Calculated properties

At the r²SCAN level, double perovskite BiInCs<sub>2</sub>Br<sub>6</sub> shows an arithmetic mean of the Voigt and Reuss shear moduli of 7.13 GPa, a Hill-averaged Young's modulus of 18.66 GPa, an elastic tensor component C<sub>11</sub> of 40.10 GPa, an elastic tensor component C<sub>12</sub> of 4.34 GPa and an elastic tensor component C<sub>44</sub> of 3.42 GPa.